First-principles data

formula; case; functional; remark; change on doping in the vacuum-level step (polarization's positive face minus polarization's negative face) [eV]
Pca2_1 Hf0.5Zr0.5O2 (111) slab in vacuum (6 cation layers); polar axis c, Hf and Zr in alternate planes, 1×2 cell, with 2 × (OH⁻ added on the positive face and H⁺ added on the negative face), doped with 2 Y for Hf and 1 O vacancy per 91 Å² cell, dopants in the outermost cation layer at the polarization's negative face; r2SCAN on r2SCAN+rVV10 geometries; "not checked against measurements; includes a lasting rearrangement of the host; sensitive to the arrangement of H"; 0.52